DFT results

At the a mean-field microkinetic model on rev-vdW-DF2 (worse than guessing on published processes) level, Ru thermal ALD process CpRu(CO)2Et/H2O on Ru(0001) (doses: 10 Pa for 2 s then 100 Pa for 10 s, with 5 s purges) (remark: this model missed its lab check; the model has no sink for the precursor's carbon, so any that stays limits growth; rests on which adsorbates are assumed to crowd each other; the precursor may go on decomposing, so the real window may end far lower; the film may be impure) shows an ALD window lower temperature limit, 50–400 °C scan of 350 °C.
At the a mean-field microkinetic model on r2SCAN+rVV10//rev-vdW-DF2 (worse than guessing on published processes) level, three-step thermal ALD of Rh on the Rh(111) surface with sequential Rh(CH2CHCH2)3, O2 and H2 exposures (doses: 10 Pa for 2 s then 100 Pa for 10 s then 100 Pa for 10 s, with 5 s purges) (remark: this model missed its lab check; depends on steps whose barriers are unknown; the model has no sink for the precursor's carbon, so any that stays limits growth; the slab's lower magnetic state isn't used) shows an ALD window lower temperature limit, 50–400 °C scan of 75 °C.
According to a mean-field microkinetic model on rev-vdW-DF2 (worse than guessing on published processes), thermal (plasma-free) ALD of Mo on Mo(110), MoCl4 + B2H6 chemistry (doses: 10 Pa for 2 s then 100 Pa for 10 s, with 5 s purges) (remark: this model missed its lab check; the precursor may go on decomposing, so the real window may end far lower; the film may be impure) has an ALD window lower temperature limit, 50–400 °C scan of 300 °C and an upper temperature limit of the ALD window (scanned from 50 to 400 °C) of 400 °C.
At the a mean-field microkinetic model on r2SCAN+rVV10//rev-vdW-DF2 (worse than guessing on published processes) level, the Ir(acac)(CO)2/purge/O2/purge/H2/purge sequence for thermal ALD of Ir on Ir(111) (doses: 10 Pa for 2 s then 100 Pa for 10 s then 100 Pa for 10 s, with 5 s purges, acac: acetylacetonate) (remark: this model missed its lab check; the model has no sink for the precursor's carbon, so any that stays limits growth) shows an ALD window lower temperature limit, 50–400 °C scan of 125 °C.